Calculated properties

r²SCAN ΔSCF on HSE06 geometries run on HfO2/Si(001) stack, O atom (bonded to 2 Si at 1.62 to 1.70 Å with an angle of 133°; 1.6 Å from the defect's centre; 0.1 Å into the Si from the interface) at a Si dangling bond (backed by two Si and one O) (charge +1; 0.9 Å into the Si from the interface) in a stack (remark: atoms' shifts narrowly missed their lab check; one small model of the interface) finished: core-level O 1s binding-energy shift (relative to the same atom without the defect) = 0.47 eV